First-principles data

Task: estimate the optB88-vdW//rev-vdW-DF2 result for the reaction 3 AlH3(N(CH3)3)(g) + MoF6(g) → Mo(s) + 3 AlHF2(g) + 3 N(CH3)3(g) + 3 H2(g) (remark: this method missed its lab check, putting depositions too far uphill).
Answer: electronic reaction energy -4.93 eV, reaction free energy with each gas at 1 bar (200 °C) -8.59 eV, reaction free energy with each gas at 1 bar (300 °C) -9.30 eV and reaction free energy with each gas at 1 bar (400 °C) -10.00 eV

Task: estimate the rev-vdW-DF2 result for the reaction Ru(C6H6)(tmm)(g) + 4 NH3(g) → Ru(s) + C6H6(g) + 4 HCN(g) + 7 H2(g) (tmm: trimethylenemethane) (remark: this method missed its lab check, putting depositions too far uphill).
Answer: electronic reaction energy 6.95 eV, reaction free energy with each gas at 1 bar (200 °C) 0.90 eV, reaction free energy with each gas at 1 bar (300 °C) -0.04 eV and reaction free energy with each gas at 1 bar (400 °C) -0.99 eV